According to r²SCAN-D4/SMD//B3LYP-D4, the aqueous oxidation of the Si-C bond of SiF3-CH2SiH3 (a cluster model of SiC or SiCO) by H2SO5 (3 further explicit waters, etchant at 1 mol/L, its parts already together, multistep oxidation) (remark: this method missed its lab check) has a Gibbs free energy of the reactant complex relative to the separated reactants at 25 °C of 25.2 kJ mol⁻¹, a ΔG(separated reactants → intermediate adduct) at 25 °C of 58.7 kJ mol⁻¹, a relative Gibbs free energy of transition state 2 vs. separated reactants, C–O bond forming, Si–C and O–O bonds breaking and H transfer, at 25 °C of 86.3 kJ mol⁻¹ and a ΔG(separated reactants → product complex) at 25 °C of -277.8 kJ mol⁻¹.

At the optB88-vdW on rev-vdW-DF2 geometries level, an ordered monolayer of the amine C4H11N (R-NH2 → RNH2*, R = butyl) on pristine RuO₂(110) (5.1 molecules/nm², 2 per cell) (remark: this kind of calculation missed its lab check; r2SCAN+rVV10's magnetism here may be an artefact; such changes were mostly too negative; noisy by about 0.05 eV; without spin, though the layer may be magnetic) shows a ΔΦ of -2.83 eV.

At the PBEsol on r²SCAN geometries level, Bi on Zr's site in amorphous Zr41Si11N48 (mean over sites) (remark: not checked against measurements; a learned potential made the glass; some hops differ from the host atom's; sites were chosen for an easy hop of the host's atom) shows a solute–vacancy binding energy for an adjacent Zr vacancy (positive = attraction) of -0.13 eV.

According to RPBE + transition-state theory with a kT/h prefactor, a regular Si-Si bond near the interface of SiO2 on Si(001) (model 3) (1.6 Å into the Si from interface 1, total charge 0, reaction: Si-Si + HCl → Si-Cl + H-Si) (remark: one path at one site in one model; more than one step, with one saddle converged; not checked against measurements) has a base-10 logarithm of the zero-point-corrected forward rate in s⁻¹ at 125 °C of -3.6, a base-10 logarithm of the zero-point-corrected forward rate in s⁻¹ at 400 °C of 3.4, a log10 of the backward rate constant in s⁻¹, including ZPE correction, at 125 °C of 4.0 and a log10 of the backward rate constant in s⁻¹, including ZPE correction, at 400 °C of 7.8.

At the rev-vdW-DF2 level, the band of the Si-O stretch of OH bonded to Si (the higher in wavenumber of 2 such; one mode per cell) at the reacting site before the step Hf-O-H* + SiMe3(NMe2) → Hf-O-SiMe3* + HNMe2 (earlier: HfCl4 binds at O-H and loses Cl as HCl, then H2O replaces the grafted group's Cl with OH, releasing HCl (three times)) on α-cristobalite SiO₂(101) slab bearing 4.9 single silanols (≡Si-OH) per square nanometer of surface (cell area 1.6 nm²) (remark: such values missed their lab check in r2SCAN+rVV10) shows a harmonic frequency of 926 cm⁻¹.

According to DFT (r2SCAN), a regular Ge-Ge bond with added H and OH near the interface of GeO2 on Ge(001) (1.1 Å from interface 1 on the Ge side) (remark: one site in one model; this method missed its lab check) has a relaxed O-H bond length, charge 0 of 0.979 Å, an oxygen–hydrogen harmonic stretching wavenumber, charge state 0 of 3433 cm⁻¹, a fundamental O-H stretch frequency (anharmonic), charge state 0 of 3178 cm⁻¹, a harmonic O–D stretching frequency, charge state 0 of 2499 cm⁻¹ and an anharmonic O-D stretching frequency, charge state 0 of 2364 cm⁻¹.

At the r²SCAN+rVV10 level, Pd_6 on OH-covered monoclinic HfO₂(1̄11) (terminal OH: 2.3 nm⁻², bridging OH: 2.3 nm⁻²) (not reacted with the substrate) (remark: this method missed its lab check) shows a ΔE(upright or heaped − flat-lying) of -1.29 eV.

At the DD-r²SCAN level, a complex of a substitutional selenium dopant and a substitutional aluminum dopant (Se_{Si}–Al_{Si}) in elemental silicon-I (spin magnetic moments of 0 and 1 μB in charge states +1 and 0, respectively) (remark: such barriers missed their lab check, and real ones can be far lower) shows a Marcus activation energy for electron capture by the defect in charge state +1 of 0.29 eV.

According to r²SCAN with HSE06 band edges, Ba on Hf's site in HfZrO4 (Cmmm) (in the growth that favours it most, with chemical potentials relative to the elements of -5.74 eV for Ba and -9.21 eV for Hf) (remark: the host itself is unstable; the chemical potentials are unsure; not converged with the cell's size; not checked against measurements) has a defect formation energy of the +2 charge state for E_F at the valence band edge of 4.97 eV, a defect formation energy of the +1 charge state for E_F at the valence band edge of 5.32 eV, a defect formation energy of the -2 charge state for E_F at the valence band edge of 7.81 eV and a formation energy for E_F in the middle of the band gap of 2.51 eV.

According to DD-PBE0 on HSE06 geometries, Hf on Zr's site next to N on O's site in monoclinic ZrO2 (P21/c) (charge 0, spin 1/2, on the O site with 3 Zr at a mean 2.09 Å, about C1 symmetry, nucleus: O with 3 Zr at 2.05 to 2.15 Å, 2.83 Å from the atom with the most spin) (remark: this charge is never the stable one) has a ¹⁷O A_iso of -5.24 MHz, an anisotropic part b of the ¹⁷O hyperfine interaction (A∥ = a_iso + 2b) of -4.23 MHz and a N↑ − N↓ in the atom's Voronoi cell of 0.025 electrons.

According to DFT (r2SCAN), K migration by the vacancy mechanism in W (Im-3m) (on W's site, paired with a vacancy of W) has a Bader atomic charge of potassium in the transition-state configuration of 0.43 e, a transition-state potassium magnetic moment of 0 Bohr magnetons, a defect relaxation volume in the saddle-point configuration of 1.6 Å3 and a d_min(K-W) at the TS of 2.75 Å.

According to rev-vdW-DF2//r²SCAN+rVV10, the reaction GaCH3(g) + H* → GaH(CH3)* (insertion in a surface bond) at a surface Ge atom next to Ge on H:Si(001)-2×1 (2.36 nm² supercell) (remark: not checked against measurements) has a reactant E_ad (negative for exothermic adsorption) of -0.60 eV and a ΔE_rxn (separated reactants → product) of -1.30 eV.

At the optB88-vdW//rev-vdW-DF2 level, CH₃CH₂O adsorbed on (110)-oriented Mo precovered with ethylbenzene at 1.7 × 10¹⁴ molecules/cm² (1.75 nm² cell, PhEt: ethylbenzene) (remark: the same calculation in rev-vdW-DF2 missed its lab check on clean surfaces; the search may have missed a lower arrangement of the layer; the clean surface's cell may differ in width) shows a change in adsorption energy relative to the clean surface (positive = weaker binding) of 0.15 eV.

According to optB86b-vdW on r²SCAN geometries, vacancy-assisted osmium migration in ruthenium monosilicide (Pm3̄m) (starting from an Os_Si–V_Si pair, whose minimum-energy arrangement puts Os on the Ru sublattice) (remark: not checked against measurements; activation energies built on it missed their lab check) has a migration energy for three-dimensional diffusion of 1.78 eV and a peak energy of the highest impurity–vacancy exchange step, measured from the most strongly bound impurity–vacancy pair of 1.78 eV.

According to r²SCAN+rVV10, the reaction Si-H + CH3OH → Si-OCH3 + H2 of one molecule with one Si-H bond in hydrogenated a-SiC containing 42 atom % H (Si₄₀C₄₄H₆₀ supercell) (one 1.49 Å bond chosen for a low-energy saddle point, first coordination shell 1 H + 3 C around the attacked Si and 1 Si around the leaving H) (remark: not checked against measurements; the glass is a bond-switching model) has an E(pre-reaction complex) − E(empty glass) − E(free molecule) of -0.44 eV.

According to HISS, interstitial hydrogen in amorphous indium–gallium–tin–zinc oxide, In:Ga:Sn:Zn = 2:1:1:2 (site-averaged, E_F at the CBM, relative to ½H₂) (remark: a learned potential made the glass; not checked against measurements) has an E^f (q = +1) of -0.56 eV and a formation energy E_f of the -1 charge state (-1 state restricted to the hydride) of 0.81 eV.

At the BEEF-vdW on rev-vdW-DF2 geometries level, an ordered monolayer of the thiol C2H6S (R-SH → RS* + H*, R = ethyl, H* on a surface anion) on uncoated wurtzite-phase ZnO (101̄0) (4.47 molecules/nm², 3 per cell) (remark: this kind of calculation missed its lab check; such changes were mostly too negative) shows a WF shift vs. uncoated substrate (flat-band vacuum-level step) of -0.71 eV.

At the RPBE//rev-vdW-DF2 level, the reaction Al(CH3)3* → Al(CH3)2* + CH3* on Al-terminated γ-TiAl(110) precovered with 8.8 Cl per nm² (surface cell area 1.37 nm²) (remark: the surface itself rearranges; the layer rearranges into a lower form than its reference; an adsorbed state may be short-lived; the layer has a lower arrangement that the search missed; counts from the reactant's rearranged layer; the search may have missed a lower arrangement of the layer; may include a further rebuilding of the surface; the layer is metastable; the reactant is unbound in this method, so this means little) shows a forward activation barrier from the adsorbed reactant of 0.50 eV.

At the r²SCAN+rVV10 level, one H atom on defective freestanding ML 1H-WS₂ (single S vacancy in the top plane) (remark: barely checked against measurements) shows a change in adsorption energy from the pristine sheet to the deepest site, negative if more strongly bound of -2.03 eV.

According to LAK with a full core hole on r²SCAN geometries, an O atom (of a hydroxyl; neighbours Zn at 1.97 Å (which has 5 O), Zn at 2.16 Å (4 O), In at 2.22 Å (6 O); H at 0.984 Å; 0.98 Å from the defect) at interstitial H (charge +1; as a hydroxyl; nearest metals Zn at 2.4 Å, In at 2.5 Å, Zn at 2.5 Å, Ga at 2.6 Å and Zn at 2.7 Å) in In-Ga-Zn oxide (amorphous, 3:2:1 metal atomic ratio) (1 eV broadening, energies calibrated against the measured ZnO peak) (remark: not checked against measurements; a learned potential made the glass) has an O K-edge peak absorption cross section (single peak) of 1.57 Mb.

At the LAK with a full core hole on r²SCAN geometries level, an O atom (neighbours Ga at 1.89 Å (which has 4 O), Ga at 1.90 Å (4 O), Ga at 2.02 Å (4 O); 1.98 Å from the defect) at an O vacancy (charge 0; the missing O was bonded to 3 Ga; nearest metals Ga at 1.5 Å, Ga at 1.7 Å, Ga at 1.9 Å, Ga at 3.6 Å and Ga at 3.6 Å) in amorphous In-Ga oxide (In:Ga = 1:5) (1 eV broadening, energy scale calibrated to ZnO's measured peak) (remark: such values missed their lab check; a learned potential made the glass) shows an oxygen K-edge absorption peak energy (5th of 5 peaks) of 541.7 eV.

At the HSE06 on r²SCAN geometries level, InP:As (F-43m, N_As = 6.1×10²⁰ cm⁻³, 3.12% of P sites) (periodic doping, neutral charge state, lattice vectors held at pristine r2SCAN+rVV10 values, SOC off) (remark: not checked against measurements) shows a CB velocity ratio (doped/undoped, corrected for zone folding, at the E_F expected for 1 e⁻ per dopant) of 1, an unfolded conduction band (CB) weight at the Fermi level for an electron density equal to the dopant density of 100 %, an As-projected weight of the conduction band at the E_F expected for one electron per dopant of 1.2 % and a contribution of the replaced host atom to the conduction band before doping, at the Fermi level for one electron per dopant of 1.3 %.

According to ωB97X-D3(BJ), a ligand-exchange intermediate for Ni(CH₃)Cl(g) + Al(CH₃)₃(g) → Ni(CH₃)₂(g) + Al(CH₃)₂Cl(g) (on the triplet surface, with both reactant-side and product-side bonds) has a S − ΣS(free reactants) at 298 K, 1 bar of -185.3 J/(mol K), an additional inter-reactant Ni–Al bond distance of 2.38 Å, a Ni–Al Mayer BO (additional inter-reactant bond) of 0.22, an additional inter-reactant Ni–C bond distance of 2.32 Å, a Ni–C Mayer BO (additional inter-reactant bond) of 0.35 and a q_Hirshfeld (first reactant fragment) of -0.04 e.

According to RPBE on rescaled rev-vdW-DF2 geometries, diffusion of subsurface F toward the Si-terminated ZrSi₂(021) surface (axes c < a < b, the most weakly bound atom of an adsorbed layer of 4.9 F atoms/nm² (3 per cell), with the others left on the surface, from its most stable site up to 2.58 Å deep to that on the surface) (remark: not checked against measurements; metastable, as a structure with another adatom moved lies lower; the saddle leads to a state with another adatom moved; not the effective barrier, as the route passes a lower minimum that would trap the atom) has a transition-state energy relative to the initial state, excluding zero-point energy of 0.74 eV.

According to r²SCAN+rVV10, a surface Ti atom (bonded to 5 Si, and to Br of the adsorbate; 0.1 Å above the adsorbate-free surface's top heavy atom) beside adsorbed atomic Br on bare C54-TiSi2(001) (coverage 0.64 per nm²) (remark: the thin slab distorts; the surface is metastable, as it has a lower form; includes a rearrangement of the slab; a bond of the surface opens) has a smallest bond length d(Ti–Si) of 2.60 Å, a longest Ti-Si bond distance of 2.77 Å and a bond length between surface Ti and adsorbate Br of 2.65 Å.

According to DFT (r2SCAN), Ni migration by the vacancy mechanism in wurtzite BeO (P63mc) (path: the lowest for long-range travel within one plane, on Be's site, paired with a vacancy of Be, charge -2) (remark: a rival form or path lies close; the supercell may bias an open shell's anisotropy; not checked against measurements) has a strain derivative of the migration barrier for biaxial strain in the (001) plane (tensile positive) of -135 meV/%, a min. dE_m/dε over orientations (uniaxial stress ∥ [100], tensile ε > 0) of -118 meV/% and a max. dE_m/dε over orientations (uniaxial stress ∥ [100], tensile ε > 0) of 24 meV/%.

At the rev-vdW-DF2 level, the reaction 2 MoOCl4(g) + 2 SiH4(g) → MoSi2(s) + MoO2Cl2(g) + 3 Cl2(g) + 4 H2(g) (remark: this method missed its lab check, putting depositions too far uphill) shows a reaction energy (electronic) of 4.44 eV, a reaction free energy at 200 °C with each gas at 1 bar of 2.08 eV, a reaction free energy at 300 °C with each gas at 1 bar of 1.63 eV and a reaction free energy at 400 °C with each gas at 1 bar of 1.18 eV.

According to DFT-PBEsol, calcium- and silicon-codoped wurtzite Al₀.₆₇Sc₀.₃₃N, with 2.08% and 2.08% of cation sites occupied, respectively (0 GPa, one Al₃₀Sc₁₆SiCaN₄₈ quasirandom supercell, spatially uniform +P to −P switching through P6_3/mmc) (remark: the same calculation in r2SCAN+rVV10 missed its lab check; real films switch at far lower fields) has a forward intrinsic coercive field (maximum-slope estimate from the switching path) of 9.6 MV/cm and a backward intrinsic coercive field (maximum-slope estimate from the switching path) of 9.5 MV/cm.

At the DFT (r2SCAN) level, a complex of a hydrogen interstitial and a silicon-on-nitrogen antisite (Hᵢ–Si_{N}) in beta-trisilicon tetranitride (P6₃/m) (N site in a shell of 3 Si, mean radius 1.74 Å, charge states +2 and +1 with net moments of 0 μB and 1 μB respectively, the +2 state being metastable) (remark: one charge is never the lowest (negative U); the pair isn't bound at some charges; such barriers missed their lab check, and real ones can be far lower) shows a Marcus activation energy for electron capture by the defect in charge state +2 of 1.30 eV, a ΔE_b for hole capture, q = +1 (classical, from potential energy curves along the configuration coordinate) of 0.05 eV and a Marcus hole-capture barrier, q = +1 of 0.06 eV.

At the HSE06 ΔSCF on r²SCAN+rVV10 geometries level, an F atom (bonded to Mo, and to 2 La of the surface; one of 2 alike) of intact adsorbed MoF6 on clean h-La₂O₃(0001) surface (at a coverage of 0.83/nm²) (remark: its lab check passed, but had no case like this; partly dissociated, with a bond stretched by over 18%; at best metastable, as a reacted form is lower; a bond of the surface opens; a little less sure, as it converged slowly) shows a BE(F 1s) relative to E_vac of the surface prior to adsorption (single-line experimental calibration) of 689.11 eV.

At the LAK on r²SCAN geometries level, an O atom (bonded to 2 Ga and 1 Zn; to 1 In, 2 Ga and 1 Zn without the defect; 3.02 Å from the defect) at interstitial H (charge -1; as a hydroxyl; nearest metals Ga at 2.3 Å, Zn at 2.5 Å, Ga at 2.5 Å, Ga at 2.8 Å and Zn at 3.0 Å) in In-Ga-Zn oxide (amorphous, 1:1:2 metal atomic ratio) (remark: such values missed their lab check; a learned potential made the glass; metals trap two of the electrons, and in HSE06 such forms are almost never as stable as charge +1; includes a lasting rearrangement of the glass) shows a C_Q(¹⁷O) of 4.79 MHz.

According to LAK on r²SCAN geometries, the 36 In atoms in In-Ga-Zn oxide (amorphous, 2:1:1 metal atomic ratio) (quenched, defect-free, sample ID 8) (remark: such values missed their lab check, which had only other elements; a learned potential made the glass) has an avg. ¹¹⁵In QCC magnitude (C_Q, all sites) of 181 MHz, a mean abs(C_Q) of ¹¹⁵In (8 sites, In–O CN = 5) of 185 MHz and a mean abs(C_Q) of ¹¹⁵In (25 sites, In–O CN = 6) of 178 MHz.